Calculated properties

crystal, case, method, remark, minimum adsorbate–surface Si–Mo distance [Å], minimum Si(ads)-Si(surf) bond distance [Å], minimum adsorbate–surface H–Mo distance [Å], longest iodine-silicon bond length in the adsorbate [Å], longest silicon-hydrogen bond length in the adsorbate [Å]
SiH2I2 on Si-terminated Mo3Si(110) with 3.7 preadsorbed N(CH3)2 per nm², surface cell area 1.35 nm², rev-vdW-DF2, "the layer rearranges into a higher form than its reference, and a lower one may exist; the search may have missed a lower arrangement of the layer", 2.53, 2.63, 1.82, 2.62, 1.72